Relaxed structures from a DFT study of Be on Ga's site at the Ga core of the 30° Shockley partial in GaSb (F-43m)

They can include metastable forms and reference structures, such as a clean host or a free molecule. Learned potentials proposed many of the starting structures, and made any amorphous part.

The defect in the dipole's cell (BeGa287Sb288), relaxed in r2SCAN:
576
Lattice="23.1983 -21.2788 1.0439 21.9976 21.2788 -0.9209 0 0 17.3492" pbc="T T T"
Sb 13.516 10.183 -0.389
Ga 31.082 11.06 -0.316
Sb 18.606 6.64 -0.198
Sb 26.135 6.622 -0.164
Ga 21.117 7.513 -0.164
Ga 28.633 7.499 -0.223
Sb 21.086 10.17 -0.179
Sb 28.597 10.152 -0.228
Ga 23.594 11.047 -0.174
Ga 16.042 11.057 -0.25
Sb 16.068 13.722 -0.221
Ga 26.094 14.587 -0.167
Sb 23.713 3.084 -0.077
Ga 18.674 3.985 -0.125
Ga 26.209 3.969 -0.104
Sb 23.593 13.705 -0.136
Ga 18.59 14.603 -0.149
Sb 26.119 17.244 -0.087
Sb 18.654 17.263 -0.061
Ga 21.177 18.158 -0.031
Sb 14.019 -0.483 0.15
Ga 16.462 0.45 0.059
Ga 23.832 0.431 0.053
Ga 14.038 -3.147 0.305
Ga 29.068 -3.095 0.264
Sb 31.693 -7.5 0.433
Sb 34.23 -3.871 0.433
Ga 11.614 -6.833 0.5
Ga 34.211 -6.557 0.534
Sb 11.629 -4.218 0.508
Sb 9.081 -7.586 0.639
Ga 6.608 -3.131 0.77
Ga 36.775 -3.022 0.924
Sb 6.649 -0.452 0.932
Ga 4.212 0.482 1.044
Sb 44.591 -0.454 1.178
Ga 42.112 0.451 1.242
Sb 4.562 3.123 1.302
Sb 36.94 -0.377 1.398
Ga 7.118 3.99 1.372
Sb 7.178 6.652 1.477
Ga 37.339 4.033 1.562
Sb 37.351 6.678 1.646
Ga 9.714 7.503 1.691
Sb 12.359 3.045 1.831
Sb 34.841 3.224 1.811
Ga 32.376 7.553 1.786
Sb 32.348 10.194 1.823
Ga 12.255 11.101 1.752
Ga 14.867 3.977 1.949
Sb 14.811 6.637 1.862
Sb 29.897 6.632 1.936
Sb 17.31 10.18 1.933
Ga 27.345 11.034 1.949
Sb 10.367 -0.676 2.004
Ga 29.968 3.976 1.998
Sb 22.376 6.626 2.015
Ga 17.329 7.519 1.956
Ga 24.88 7.503 2.005
Sb 24.844 10.158 1.992
Ga 19.827 11.057 1.987
Sb 19.839 13.717 2.024
Sb 27.333 13.687 1.982
Ga 22.35 14.598 2.043
Sb 32.525 -0.434 2.133
Sb 19.945 3.092 2.068
Sb 27.477 3.088 2.065
Ga 22.448 3.971 2.079
Sb 22.4 17.256 2.132
Ga 24.907 18.153 2.109
Sb 25.135 -0.453 2.213
Ga 20.098 0.442 2.243
Ga 27.628 0.434 2.17
Ga 22.744 -17.267 2.338
Sb 17.611 -0.45 2.289
Ga 12.735 0.437 2.262
Sb 20.238 -18.163 2.366
Sb 22.827 -14.612 2.427
Ga 25.337 -13.727 2.439
Ga 22.83 -6.643 2.44
Sb 22.772 -3.987 2.371
Ga 17.755 -3.105 2.395
Ga 25.275 -3.106 2.375
Ga 17.842 -13.721 2.485
Sb 17.852 -11.067 2.519
Sb 25.366 -11.068 2.472
Ga 20.348 -10.182 2.472
Ga 27.881 -10.187 2.519
Sb 20.329 -7.526 2.456
Sb 27.877 -7.527 2.493
Ga 15.316 -6.668 2.535
Sb 15.274 -4.011 2.482
Sb 30.355 -3.978 2.477
Ga 32.865 -3.05 2.53
Ga 12.86 -10.24 2.65
Ga 30.393 -6.638 2.575
Ga 10.338 -3.266 2.614
Sb 32.94 -11.096 2.684
Sb 12.839 -7.593 2.69
Sb 35.476 -7.498 2.739
Ga 34.816 0.715 2.657
Ga 7.828 -6.717 2.824
Sb 7.842 -4.073 2.885
Ga 38.008 -6.647 2.98
Ga 8.11 0.453 2.992
Sb 38.063 -3.984 3.069
Ga 40.611 -3.122 3.163
Sb 3.047 -0.457 3.217
Ga 0.572 0.457 3.283
Sb 40.887 -0.469 3.399
Ga 38.418 0.4 3.505
Sb 8.429 3.069 3.527
Sb 38.532 3.089 3.715
Ga 36.122 7.546 3.837
Ga 10.996 3.886 3.922
Sb 10.993 6.577 3.893
Ga 33.641 4.167 3.976
Sb 33.596 6.774 3.977
Ga 13.514 7.503 4.004
Sb 13.516 10.183 3.95
Ga 31.101 11.048 4.017
Sb 18.599 6.632 4.141
Ga 28.643 7.512 4.11
Sb 28.603 10.164 4.107
Ga 16.038 11.066 4.089
Sb 16.057 13.734 4.122
Sb 16.152 3.091 4.162
Sb 31.219 3.091 4.159
Ga 18.668 3.975 4.217
Ga 26.215 3.968 4.229
Sb 26.146 6.624 4.17
Ga 21.112 7.51 4.175
Sb 21.087 10.169 4.158
Ga 23.596 11.049 4.164
Sb 23.604 13.709 4.199
Ga 18.582 14.601 4.197
Ga 26.109 14.594 4.169
Sb 26.156 17.254 4.246
Ga 31.285 0.41 4.314
Sb 23.72 3.088 4.257
Sb 18.637 17.259 4.295
Ga 21.156 18.154 4.314
Sb 28.812 -0.455 4.394
Sb 21.396 -0.45 4.397
Ga 16.294 0.445 4.428
Ga 23.883 0.436 4.375
Sb 23.987 -18.158 4.503
Ga 26.51 -17.26 4.521
Ga 21.511 -3.103 4.53
Sb 13.793 -0.478 4.544
Ga 19.015 -17.276 4.564
Sb 19.079 -14.617 4.641
Sb 26.591 -14.604 4.612
Ga 21.577 -13.728 4.605
Sb 21.598 -11.069 4.639
Ga 24.103 -10.185 4.637
Sb 24.089 -7.528 4.619
Ga 26.599 -6.65 4.646
Ga 19.077 -6.648 4.626
Sb 19.02 -3.993 4.562
Sb 26.545 -3.995 4.567
Ga 14.011 -3.129 4.645
Ga 29.053 -3.1 4.609
Ga 29.116 -13.724 4.679
Sb 29.155 -11.06 4.702
Ga 16.607 -10.189 4.699
Sb 16.584 -7.537 4.69
Sb 14.123 -11.096 4.794
Ga 31.681 -10.177 4.825
Sb 31.698 -7.5 4.769
Ga 11.553 -6.662 4.844
Sb 34.247 -3.877 4.768
Ga 34.218 -6.562 4.869
Sb 11.525 -3.988 4.859
Sb 9.075 -7.581 4.975
Ga 6.669 -3.144 5.101
Ga 36.817 -3.074 5.245
Sb 6.914 -0.477 5.209
Ga 34.9 0.703 5.171
Ga 4.413 0.454 5.335
Sb 44.507 -0.456 5.552
Ga 42.026 0.45 5.636
Sb 4.586 3.112 5.629
Sb 37.185 -0.458 5.694
Ga 7.131 3.982 5.691
Sb 7.188 6.646 5.802
Ga 37.351 4.054 5.914
Sb 37.366 6.691 5.993
Ga 9.721 7.502 6.021
Sb 34.878 3.199 6.075
Ga 12.254 11.103 6.09
Sb 12.32 3.026 6.187
Sb 14.798 6.621 6.205
Ga 32.363 7.569 6.182
Sb 32.344 10.206 6.184
Ga 14.847 3.953 6.294
Ga 29.95 3.981 6.308
Sb 22.38 6.626 6.349
Sb 29.887 6.636 6.277
Ga 17.32 7.509 6.293
Ga 24.883 7.501 6.338
Sb 17.307 10.171 6.267
Sb 24.844 10.156 6.328
Ga 19.825 11.05 6.324
Ga 27.345 11.029 6.288
Sb 27.328 13.681 6.326
Sb 32.752 -0.377 6.417
Sb 19.952 3.093 6.403
Sb 27.464 3.087 6.409
Ga 22.455 3.972 6.416
Sb 19.843 13.71 6.359
Ga 22.354 14.596 6.375
Ga 24.917 18.158 6.433
Ga 20.126 0.443 6.54
Sb 22.409 17.255 6.459
Sb 17.646 -0.454 6.56
Sb 25.1 -0.457 6.579
Ga 27.581 0.433 6.554
Sb 20.241 -18.164 6.724
Ga 22.748 -17.265 6.687
Sb 22.768 -3.989 6.714
Ga 17.758 -3.109 6.72
Ga 25.27 -3.109 6.716
Sb 22.824 -14.609 6.77
Ga 17.857 -13.712 6.827
Ga 25.333 -13.717 6.78
Sb 25.368 -11.059 6.81
Ga 20.352 -10.179 6.814
Sb 20.327 -7.525 6.801
Sb 27.887 -7.516 6.83
Ga 22.828 -6.644 6.782
Sb 15.277 -4.014 6.802
Sb 30.379 -3.956 6.809
Ga 12.569 0.421 6.763
Sb 17.855 -11.06 6.862
Ga 27.885 -10.178 6.859
Ga 15.323 -6.67 6.861
Ga 30.407 -6.622 6.909
Ga 32.894 -3.012 6.854
Sb 32.942 -11.097 7.021
Ga 12.856 -10.233 6.962
Sb 12.842 -7.591 6.958
Sb 35.471 -7.497 7.082
Ga 10.309 -3.265 7.139
Ga 7.823 -6.728 7.168
Ga 38 -6.643 7.334
Sb 7.818 -4.088 7.258
Sb 38.042 -3.978 7.442
Ga 40.585 -3.109 7.516
Sb 3.103 -0.45 7.479
Ga 7.939 0.478 7.497
Ga 0.626 0.459 7.564
Sb 10.291 -0.671 7.75
Sb 40.763 -0.447 7.8
Sb 8.391 3.091 7.883
Ga 38.273 0.488 7.954
Sb 38.506 3.145 8.1
Sb 10.983 6.583 8.234
Ga 36.12 7.553 8.189
Ga 10.975 3.897 8.271
Ga 33.656 4.006 8.303
Sb 33.631 6.663 8.306
Ga 13.508 7.505 8.342
Sb 13.515 10.183 8.286
Sb 28.597 10.152 8.448
Ga 16.042 11.057 8.424
Ga 31.082 11.061 8.362
Sb 16.171 3.088 8.497
Sb 31.186 3.119 8.49
Ga 18.674 3.985 8.549
Sb 18.606 6.639 8.477
Sb 26.135 6.622 8.511
Ga 21.117 7.513 8.511
Ga 28.633 7.499 8.456
Sb 21.087 10.17 8.497
Ga 23.595 11.047 8.501
Sb 16.069 13.722 8.455
Sb 23.593 13.704 8.539
Ga 18.59 14.603 8.529
Ga 26.094 14.587 8.507
Ga 31.415 0.476 8.565
Sb 23.716 3.085 8.599
Ga 26.214 3.969 8.575
Sb 26.12 17.244 8.587
Sb 18.653 17.263 8.622
Ga 21.176 18.158 8.645
Sb 21.343 -0.45 8.749
Sb 28.919 -0.445 8.693
Ga 16.462 0.449 8.734
Ga 23.834 0.431 8.729
Sb 23.999 -18.159 8.841
Ga 26.521 -17.263 8.849
Sb 14.019 -0.483 8.824
Ga 19.012 -17.272 8.916
Sb 26.597 -14.606 8.942
Ga 21.575 -13.726 8.949
Sb 19.004 -3.989 8.902
Sb 26.557 -3.985 8.903
Ga 21.498 -3.103 8.869
Ga 29.068 -3.095 8.941
Sb 19.076 -14.613 8.99
Ga 29.123 -13.734 9.01
Sb 21.602 -11.068 8.979
Sb 29.156 -11.067 9.038
Ga 16.596 -10.192 9.042
Ga 24.107 -10.182 8.977
Sb 16.568 -7.538 9.032
Sb 24.097 -7.524 8.956
Ga 19.062 -6.646 8.967
Ga 26.607 -6.643 8.982
Ga 14.038 -3.147 8.979
Sb 14.1 -11.074 9.135
Sb 31.693 -7.5 9.109
Sb 34.231 -3.871 9.111
Ga 31.68 -10.178 9.161
Ga 11.615 -6.836 9.178
Ga 34.211 -6.557 9.21
Sb 11.63 -4.22 9.184
Sb 9.082 -7.585 9.314
Ga 6.609 -3.132 9.445
Ga 36.776 -3.018 9.609
Sb 6.649 -0.453 9.607
Ga 4.213 0.482 9.72
Sb 44.591 -0.455 9.856
Ga 42.113 0.452 9.928
Sb 4.562 3.123 9.978
Ga 7.119 3.99 10.047
Sb 36.942 -0.376 10.101
Sb 7.178 6.652 10.152
Ga 37.345 4.037 10.345
Sb 37.353 6.682 10.346
Ga 9.714 7.502 10.366
Ga 12.254 11.101 10.427
Sb 12.359 3.045 10.505
Sb 34.844 3.228 10.506
Sb 14.811 6.637 10.537
Ga 32.374 7.557 10.481
Sb 32.347 10.197 10.502
Ga 14.866 3.977 10.623
Sb 29.897 6.631 10.615
Ga 17.329 7.519 10.63
Sb 17.311 10.179 10.608
Ga 27.345 11.034 10.624
Sb 10.367 -0.677 10.678
Sb 19.945 3.092 10.742
Sb 27.48 3.088 10.747
Ga 29.972 3.975 10.695
Sb 22.376 6.626 10.689
Ga 24.88 7.503 10.681
Sb 24.845 10.158 10.667
Ga 19.826 11.057 10.662
Sb 19.839 13.717 10.701
Sb 27.333 13.687 10.657
Ga 22.35 14.599 10.718
Sb 32.531 -0.432 10.817
Ga 27.633 0.434 10.848
Ga 22.448 3.971 10.754
Sb 22.4 17.257 10.808
Ga 24.907 18.153 10.784
Sb 25.138 -0.453 10.888
Ga 12.735 0.437 10.937
Ga 20.098 0.442 10.918
Ga 22.745 -17.267 11.025
Sb 22.772 -3.987 11.046
Sb 17.61 -0.45 10.964
Sb 20.24 -18.164 11.071
Sb 22.827 -14.612 11.108
Ga 25.337 -13.727 11.115
Sb 25.366 -11.068 11.148
Ga 20.349 -10.181 11.15
Sb 20.33 -7.526 11.132
Ga 22.831 -6.642 11.115
Ga 17.755 -3.105 11.071
Ga 25.276 -3.106 11.05
Ga 17.844 -13.719 11.179
Sb 17.853 -11.066 11.2
Ga 27.881 -10.187 11.194
Sb 27.877 -7.527 11.168
Ga 15.316 -6.667 11.212
Sb 15.274 -4.011 11.157
Sb 30.355 -3.978 11.153
Ga 32.865 -3.049 11.208
Ga 12.861 -10.24 11.346
Ga 30.392 -6.637 11.25
Ga 10.339 -3.267 11.289
Sb 32.94 -11.096 11.359
Sb 12.84 -7.593 11.371
Sb 35.476 -7.498 11.415
Ga 34.815 0.722 11.362
Ga 7.829 -6.717 11.5
Sb 7.842 -4.073 11.559
Ga 38.008 -6.648 11.655
Sb 38.063 -3.988 11.747
Ga 8.111 0.452 11.666
Ga 40.604 -3.107 11.841
Sb 3.048 -0.457 11.892
Ga 0.574 0.458 11.96
Sb 40.869 -0.453 12.079
Ga 38.414 0.47 12.201
Sb 8.43 3.069 12.202
Sb 38.459 3.144 12.548
Ga 10.997 3.886 12.597
Sb 10.994 6.577 12.567
Ga 36.145 7.523 12.57
Sb 13.516 10.183 12.625
Ga 33.674 4.16 12.7
Sb 33.606 6.77 12.656
Ga 13.514 7.503 12.679
Ga 31.101 11.048 12.697
Sb 16.152 3.091 12.836
Sb 31.242 3.094 12.847
Sb 18.599 6.632 12.816
Sb 26.146 6.624 12.846
Ga 21.111 7.51 12.85
Ga 28.643 7.512 12.789
Sb 21.087 10.168 12.832
Sb 28.603 10.165 12.783
Ga 23.596 11.049 12.839
Ga 16.039 11.065 12.764
Sb 16.058 13.733 12.797
Ga 26.109 14.594 12.843
Sb 23.719 3.087 12.932
Ga 18.667 3.975 12.891
Ga 26.213 3.968 12.907
Sb 23.604 13.709 12.874
Ga 18.58 14.607 12.871
Sb 26.157 17.254 12.921
Ga 23.883 0.435 13.049
Ga 31.292 0.415 12.998
Sb 18.633 17.267 12.969
Ga 21.154 18.158 12.989
Sb 21.396 -0.45 13.072
Sb 28.818 -0.453 13.072
Ga 16.294 0.445 13.103
Sb 23.991 -18.158 13.185
Ga 26.513 -17.26 13.197
Sb 19.019 -3.994 13.237
Sb 26.546 -3.994 13.243
Ga 21.511 -3.104 13.205
Sb 13.792 -0.477 13.218
Ga 18.954 -17.289 13.25
Sb 19.073 -14.626 13.332
Sb 26.592 -14.604 13.288
Ga 21.567 -13.731 13.283
Sb 21.596 -11.072 13.316
Ga 24.101 -10.186 13.313
Sb 24.088 -7.528 13.294
Ga 19.076 -6.649 13.303
Ga 26.599 -6.65 13.322
Ga 14.011 -3.128 13.32
Ga 29.054 -3.098 13.285
Ga 29.115 -13.724 13.354
Sb 29.155 -11.06 13.377
Ga 16.604 -10.19 13.381
Sb 16.584 -7.539 13.366
Sb 31.697 -7.5 13.444
Sb 34.247 -3.877 13.443
Sb 14.128 -11.114 13.48
Ga 31.68 -10.177 13.5
Ga 11.552 -6.659 13.522
Ga 34.217 -6.561 13.544
Sb 11.524 -3.986 13.535
Sb 9.075 -7.58 13.651
Ga 6.669 -3.144 13.776
Ga 36.814 -3.066 13.917
Sb 6.915 -0.477 13.884
Ga 34.918 0.763 13.878
Ga 4.415 0.454 14.01
Sb 44.503 -0.453 14.226
Ga 42.025 0.462 14.31
Sb 4.59 3.112 14.304
Sb 37.183 -0.46 14.366
Ga 7.133 3.982 14.366
Sb 7.189 6.646 14.477
Be 37.347 4.061 14.598
Sb 35.043 3.262 14.744
Sb 37.365 6.517 14.667
Ga 9.721 7.502 14.696
Ga 12.254 11.103 14.765
Sb 12.321 3.027 14.862
Sb 14.798 6.621 14.879
Ga 32.372 7.562 14.86
Sb 17.307 10.172 14.942
Sb 32.347 10.201 14.86
Ga 14.847 3.954 14.969
Ga 29.952 3.98 14.984
Sb 22.379 6.626 15.024
Sb 29.891 6.636 14.952
Ga 17.32 7.509 14.968
Ga 24.882 7.502 15.012
Sb 24.844 10.156 15.003
Ga 27.344 11.03 14.963
Ga 19.825 11.05 14.997
Sb 19.842 13.711 15.031
Sb 27.328 13.681 15.001
Ga 22.354 14.597 15.049
Sb 32.77 -0.359 15.097
Sb 19.95 3.093 15.078
Sb 27.465 3.087 15.084
Ga 22.452 3.972 15.09
Sb 22.409 17.256 15.132
Ga 24.917 18.158 15.107
Sb 17.645 -0.455 15.234
Ga 20.125 0.442 15.214
Ga 27.579 0.433 15.228
Sb 25.099 -0.458 15.253
Sb 20.23 -18.154 15.399
Ga 22.738 -17.265 15.361
Sb 22.822 -14.609 15.445
Sb 22.766 -3.992 15.388
Ga 17.758 -3.109 15.394
Ga 25.268 -3.111 15.391
Ga 12.569 0.421 15.438
Ga 17.795 -13.739 15.502
Ga 25.331 -13.717 15.455
Sb 17.846 -11.083 15.537
Sb 25.368 -11.059 15.485
Ga 20.339 -10.191 15.489
Ga 27.885 -10.176 15.534
Sb 20.323 -7.533 15.475
Sb 27.889 -7.514 15.504
Ga 15.322 -6.67 15.536
Ga 22.823 -6.648 15.457
Sb 15.277 -4.014 15.476
Sb 30.384 -3.951 15.483
Ga 32.899 -2.997 15.526
Ga 12.859 -10.235 15.638
Sb 12.842 -7.592 15.633
Ga 30.408 -6.617 15.583
Sb 32.942 -11.097 15.695
Sb 35.471 -7.497 15.755
Ga 7.822 -6.728 15.844
Ga 10.308 -3.262 15.814
Sb 7.818 -4.087 15.933
Ga 38 -6.642 16.007
Sb 38.042 -3.979 16.11
Ga 40.58 -3.096 16.189
Sb 3.104 -0.45 16.153
Ga 0.627 0.46 16.235
Ga 7.938 0.479 16.172
Sb 10.29 -0.669 16.426
Sb 40.749 -0.433 16.469
Ga 38.267 0.541 16.607
Sb 8.391 3.092 16.559
Sb 38.423 3.203 16.621
Ga 36.141 7.525 16.804
Ga 10.975 3.897 16.946
Ga 33.688 3.979 16.914
Sb 10.983 6.583 16.909
Sb 33.645 6.645 16.977
Ga 13.508 7.505 17.017
Ga 31.409 0.479 17.231
Sb 16.171 3.088 17.172
Sb 31.206 3.122 17.154
Sb 21.341 -0.451 17.423
Sb 28.916 -0.445 17.367
Sb 24.002 -18.158 17.509
Ga 26.523 -17.262 17.522
Ga 21.497 -3.104 17.543
Ga 18.951 -17.283 17.579
Sb 19.069 -14.62 17.65
Sb 26.597 -14.606 17.615
Ga 21.565 -13.73 17.62
Sb 24.096 -7.525 17.63
Ga 19.06 -6.648 17.64
Sb 19.004 -3.991 17.576
Sb 26.556 -3.986 17.577
Ga 29.123 -13.734 17.684
Sb 21.6 -11.071 17.651
Sb 29.157 -11.066 17.712
Ga 16.591 -10.196 17.709
Ga 24.104 -10.183 17.65
Sb 16.567 -7.541 17.705
Ga 26.606 -6.643 17.656
Sb 14.103 -11.097 17.799
Ga 31.68 -10.178 17.835
